DFT results

Task: estimate the HSE06 hybrid DFT result for Ag2Zn2Sn (P4/mbm).
Answer: near-Fermi-level density of states (DOS, window half-width ≈ 0.2 eV) 0.267 states/eV per atom

Q: What does OFR2 give for the Vac_Sc⁰ defect in S3 Sc2 Zr1 (P6₃/mmc) (periodic cell with 36 atoms)?
A: The near-Fermi-level density of states (DOS, window half-width ≈ 0.4 eV) is 0.452 states/eV per atom.